Compound  Symmetry  System  Functional  Remark  Result
Al₅Co₂Ti  No. 139  -  r2SCAN  -  cell parameter a 3.880 Å; c 14.37 Å; density ρ 4.617 g/cm3; average nearest-neighbour interatomic distance 2.471 Å; average distance d_avg from Co to the 12 nearest atoms 2.546 Å
(100) Rh₃MnSc₂ surface  No. 65  t_film = 6.5 Å  PBEsol  -  surface energy σ 2.0 J m⁻²
Zn₂Cu₂Sr₃As₄  No. 164  substitutional Ni on the Cu site (Ni_Cu), 1 out of 6  PBEsol  -  electronic DOS in a window of about ±0.4 eV centered on the Fermi energy 0.122 states/eV per atom
(010) Ti₅MgN₆ surface  No. 12  t_film = 4.5 Å  r2SCAN  -  surface energy σ 3.6 J m⁻²
(100) CuPd₃Fe surface  No. 63  t_film = 3.9 Å  LDA  doubtful: it includes the strain energy of another functional's geometry  surface energy σ 2.3 J m⁻²
Bi₂SrO₄  No. 166  substitutional Sn on the Bi site (Sn_Bi), 1 out of 8  r²SCAN+D3(BJ)  -  cell parameter a 3.920 Å; c 29.49 Å; average distance from the dopant site to its nearest neighbor 1.930 Å; change in cell volume per atom -2.443 %
TiMnGa4  P4/mmm  V substituting for Ti, 1 in 4  PBEsol  -  electronic DOS in a window of about ±0.4 eV centered on the Fermi energy 0.327 states/eV per atom; spin polarization around the Fermi energy 0.27 %; net spin magnetisation per cell 0.165 μB; highest spin magnetic moment among all atomic sites 0.169 μB
AlGa₂In₂Sb₅  No. 119  -  PBEsol  -  elastic stiffness constant C44 32.09 GPa; Poisson's ratio (Hill) 0.274; empirically estimated Vickers hardness 3.811 GPa; longitudinal sound speed in the polycrystalline material 3.883 km s⁻¹; polycrystalline transverse sound velocity 2.166 km s⁻¹; Debye temperature from elastic constants 228.5 K